Computed values

O₂_ad → 2 O_ad on Rh(111) with a preadsorbed Cl layer of 4.0 atoms nm⁻², surface cell area 1.01 nm²
functional: rev-vdW-DF2
remark: not checked against measurements
reaction energy E_rxn, non-interacting separate adsorbates: -2.19 eV